{"formula": "bimolecular gas-phase exchange WOCl₄ + SiH₂I₂ → WOCl₃I + SiH₂ClI", "xc": "transition-state theory with Eckart tunneling on PBE0-D3(BJ)//ωB97X-D3(BJ)", "remark": "not checked against measurements", "log10 of the rate constant in cm³ molecule⁻¹ s⁻¹ (100 °C, high-pressure limit)": -25.4, "log10 of the rate constant in cm³ molecule⁻¹ s⁻¹ (200 °C, high-pressure limit)": -23.3, "log10 of the rate constant in cm³ molecule⁻¹ s⁻¹ (300 °C, high-pressure limit)": -21.9, "log10 of the rate constant in cm³ molecule⁻¹ s⁻¹ (400 °C, high-pressure limit)": -20.9}
{"formula": "amorphous Ga2O3", "case": "O atom (neighbours Ga at 1.88 Å (which has 4 O), Ga at 1.88 Å (4 O), Ga at 1.97 Å (4 O); 2.52 Å from the defect) at an O vacancy holding one H (charge +1; as H on metal; the missing O was bonded to 3 Ga; nearest metals Ga at 1.7 Å, Ga at 1.9 Å, Ga at 2.5 Å, Ga at 3.1 Å and Ga at 3.5 Å)", "xc": "LAK ΔSCF on r2SCAN geometries", "remark": "not checked against measurements; a learned potential made the glass; without the cell's charged background, about 0.2 eV higher per unit of positive charge", "core-level O 1s binding-energy shift (relative to its element's mean in the defect-free film) [eV]": 0.23}
{"formula": "bromellite (BeO)", "case": "carbon-for-beryllium substitution, defect charge -4, off-center C resembling an interstitial next to a vacancy, scattering by free carriers excluded, 1e20 defects per cm³", "xc": "PBEsol (partly with r2SCAN force constants) + T-matrix and Boltzmann transport", "remark": "the same calculation in r2SCAN missed its lab check on dopants that give free carriers; the defect's scattering is probably a little low", "mean phonon-defect scattering rate (3 THz) [ns⁻¹]": 14, "mean phonon-defect scattering rate (4 THz) [ns⁻¹]": 71, "mean phonon-defect scattering rate (6 THz) [ns⁻¹]": 290, "mean phonon-defect scattering rate (8 THz) [ns⁻¹]": 310, "mean phonon-defect scattering rate (12 THz) [ns⁻¹]": 290, "mean phonon-defect scattering rate (16 THz) [ns⁻¹]": 340}
{"formula": "ordered GeSe₀.₇₅S₀.₂₅", "sg": "P-1, No. 2", "case": "aluminum-for-germanium substitution, ordered alloy, 2i site coordinated by 1 S and 2 Se, mean distance 2.53 Å", "xc": "DD-RSH-CAM", "remark": "a charge may not be stable; this method missed its lab check on levels", "zero phonon line (electron capture at charge 0) [eV]": 0.72, "relaxation energy (electron capture at charge 0) [eV]": 0.41, "mean phonon energy (electron capture at charge 0) [meV]": 21, "lower bound on the Huang Rhys factor (electron capture at charge 0)": 19.2, "classical barrier to nonradiative capture (electron capture at charge 0) [eV]": 0.06}
{"formula": "gas-phase reaction Ta(NtBu)(NMe2)3 + HF → Ta(NtBu)F(NMe2)2 + HNMe2", "xc": "ωB97M-V//PBE0-D3(BJ)", "remark": "not checked against measurements; the reactants first form a complex; the barrier from the reactants' complex may be much higher", "activation enthalpy at 298 K (one step, from separated reactants) [kJ/mol]": -29.7, "Gibbs energy of activation at 298 K and 1 bar (one step, from separated reactants) [kJ/mol]": 13, "Gibbs energy of activation at 500 K and 1 bar (one step, from separated reactants) [kJ/mol]": 42, "Gibbs energy of activation at 700 K and 1 bar (one step, from separated reactants) [kJ/mol]": 72}
{"formula": "the asymmetric 80° grain boundary (5 1 2)/(1 -1 -10) in Os2Al3-type Ru2Al3", "xc": "GGA-PBEsol", "remark": "not checked against measurements", "grain boundary energy [J/m²]": 1.65}
{"formula": "TiN", "sg": "Fm-3m, No. 225", "case": "argon interstitial, most stable site, Ar takes a site of N and pushes that atom out, Ar next to 6 N and 6 Ti, host N displaced off the lattice sites", "xc": "r²SCAN", "Bader charge of Ar [e]": -0.20, "Bader volume of Ar [Å³]": 13.5}
{"formula": "Ru(0001)-(2×2) with 0.25 ML of O in hcp sites", "case": "N atom (in C6H18N3Sn; bonded to 2 C and Sn; N-C 1.45 Å, N-Sn 2.06 Å) of reacted Sn(NMe2)4 (split into C6H18N3Sn (on Ru) and C2H6N (on Ru)), θ = 0.99 nm⁻²", "xc": "r2SCAN ΔSCF on r2SCAN+rVV10 geometries", "remark": "not checked against measurements; other products may be lower", "core-level N 1s binding-energy shift (relative to N bonded to 2 C and Sn in gaseous Sn(NMe2)4, after adding the adsorbate-free surface's work function) [eV]": -0.58, "initial-state part of the N 1s shift (relative to N bonded to 2 C and Sn in gaseous Sn(NMe2)4, after adding the adsorbate-free surface's work function) [eV]": 1.28, "final-state (screening) part of the N 1s shift (relative to N bonded to 2 C and Sn in gaseous Sn(NMe2)4, after adding the adsorbate-free surface's work function) [eV]": -1.86}
{"formula": "gaseous SiBr2I⁺", "case": "singlet, cation of: dibromoiodosilyl radical", "xc": "ωB97X-D3(BJ)", "Hirshfeld charge on the Si atom [e]": 0.43, "Hirshfeld charge on each Br atom [e]": 0.15, "Hirshfeld charge on the I atom [e]": 0.27}
{"formula": "gas-phase reaction SiF3(acac) → SiF2(acac) + F", "case": "acac: acetylacetonato", "xc": "CCSD(T)//PBE0-D3(BJ)", "bond dissociation enthalpy at 298 K [kJ/mol]": 484.6}
{"formula": "monoclinic HfO₂ (P21/c) alloyed with Sn at 12.5% of the metal sites", "case": "zero stress, one Hf₂₈Sn₄O₆₄ special quasirandom structure (SQS)", "xc": "r2SCAN+rVV10", "remark": "not checked against measurements", "Hill bulk modulus [GPa]": 185, "Hill shear modulus [GPa]": 96}
{"formula": "N₂H₄ on Si₀.₅Ge₀.₅(100) where every dimer has OH on its Si atom and H on its Ge atom, these alternating sides along the row", "case": "0.82 intact molecules per nm²", "xc": "r2SCAN+rVV10", "remark": "one random arrangement of the alloy", "net Bader charge on the adsorbate [e]": 0.06, "vacuum level shift on adsorption [eV]": 0.23}
{"formula": "GaN", "case": "tungsten-for-gallium substitution, charge +3, atom: W with 4 N at 1.88 Å, part of the defect", "xc": "r²SCAN", "Bader charge of W (ground state) [e]": 2.42}
{"formula": "isolated neutral Br–Xe diatomic system", "case": "unrestricted formalism, lowest electronic state obtained", "xc": "scalar-relativistic ωB97M-V", "remark": "unlike r2SCAN's", "net number of unpaired spins (0.5 Å apart)": 3}
{"formula": "second transition state for cleavage of the Si–O bond in the SiO₂ cluster model Si(OSiH₃)₃-OH by NH₂O⁻ in water", "case": "3 further explicit waters, etchant at 1 mol/L, associative path; at this point: Si-O forms", "xc": "ωB97M-V/SMD//B3LYP-D4", "Si-O Wiberg bond order (bond to the leaving group)": 0.61, "intrinsic atomic orbital charge on the central Si [e]": 1.82, "intrinsic atomic orbital charge on the leaving O [e]": -0.91, "Si-O Wiberg bond order (forming bond)": 0.11}
{"formula": "vacancy-compensated Gd-doped Pca2₁ HfO₂, Gd on 6.25% of cation sites and vacancies on 1.56% of O sites", "case": "(111) epitaxial film, +1% biaxial strain, alloy modeled by one Hf₃₀Gd₂O₆₃ SQS", "xc": "HSE06 on r2SCAN+rVV10 geometries", "remark": "not checked against measurements; 4f levels left out", "theoretical band gap (counting any defect levels) [eV]": 5.0}
{"formula": "W", "sg": "Im-3m, No. 229", "case": "C bound to a monovacancy, relative to the vacancy-free host, C adjacent to 5 W, CH₄ as C source and H₂ as by-product", "xc": "RPBE on rescaled r2SCAN geometries", "remark": "not checked against measurements", "solution energy (without zero-point energy) [eV]": 4.55, "solution energy (with zero-point energy from r2SCAN) [eV]": 4.02}
{"formula": "reaction NO* → N* + O* on Mo/N-terminated β-Mo2N(001)", "xc": "harmonic transition-state theory on r2SCAN+rVV10//rev-vdW-DF2", "remark": "the same calculation in rev-vdW-DF2 missed its lab check on barriers", "log10 of the forward rate constant in s⁻¹ (200 °C)": 9.5, "log10 of the forward rate constant in s⁻¹ (300 °C)": 10.2, "log10 of the forward rate constant in s⁻¹ (400 °C)": 10.6, "log10 of the backward rate constant in s⁻¹ (300 °C, per site at unit coverages)": -6.7}
{"formula": "HCHO adsorbed on C54-TiSi₂(111) with Si termination", "xc": "detailed balance with unit sticking on RPBE//rev-vdW-DF2", "remark": "the same calculation in rev-vdW-DF2 missed its lab check on binding energies", "log10 of the desorption rate constant in s⁻¹ (200 °C)": 9.7, "log10 of the desorption rate constant in s⁻¹ (300 °C)": 11.0, "log10 of the desorption rate constant in s⁻¹ (400 °C)": 11.9}
{"formula": "an isolated pair of neutral Y and Re atoms", "case": "lowest electronic state found, spin-unrestricted", "xc": "scalar-relativistic r2SCAN", "remark": "spin-contaminated, so the true ground state's may differ", "net number of unpaired spins (2 Å apart)": 2, "net number of unpaired spins (2.2 Å apart)": 2}
{"formula": "Ir", "sg": "Fm-3m, No. 225", "case": "isolated 1.36 nm thick (110) slab, 10 ML thick", "xc": "r²SCAN", "remark": "this method missed its lab check on elements' work functions", "work function [eV]": 4.97}
{"formula": "dissociation of gaseous Si(NiPr₂) into Si and NiPr₂", "xc": "ωB97M-V//ωB97X-D3(BJ)", "remark": "not checked against measurements", "bond dissociation energy at 0 K [eV]": 3.88}
{"formula": "Hf₀.₅Zr₀.₅O₂ in the tetragonal P42/nmc phase with 6.25% silicon substitution on the cation sublattice", "case": "coherent with the (001) plane of the polar phase at -1% biaxial strain, in its own most stable orientation, one SQS supercell (Hf₁₅Zr₁₅Si₂O₆₄)", "xc": "DFT-LDA", "remark": "not checked against measurements; the tetragonal cell is distorted, and is tetragonal only on average", "mean optical permittivity": 5.21}
{"formula": "reaction POCl(g) + e⁻ → PCl⁺(g) + O(g) + 2e⁻", "xc": "PBE0-D3(BJ)//ωB97X-D3(BJ)", "remark": "not checked against measurements", "thermochemical threshold energy at 0 K [eV]": 15.54}